DFT results

| crystal | system | functional | remark | lower bound on the transition state's imaginary frequency [cm-1] |
|---|---|---|---|---|
| alpha-cristobalite SiO2 (101) surface, single silanol coverage 4.9 /nm² | reaction O-Hf(C5H5)(NMe2)2* + H2O + H2O → O-Hf(C5H5)(NMe2)(OH)* + HNMe2 + H2O (co-reactant's ligand exchange; following O-H* + HfCp(NMe2)3 → O-Hf(C5H5)(NMe2)2* + HNMe2; the grafted Hf is bonded to one O of the surface), 1.63 nm² cell | r2SCAN+rVV10 | - | 383 |
| OH-functionalized amorphous InGaZnO4 (6.9 groups/nm²) | reaction O-H* + BCl3 → O-BCl2* + HCl (first ligand exchange), 1.16 nm² cell | r2SCAN+rVV10 | one patch of a glass that a learned potential made; other bonds change too; the saddle covers only part of the step; so low a frequency is only rough | 134 |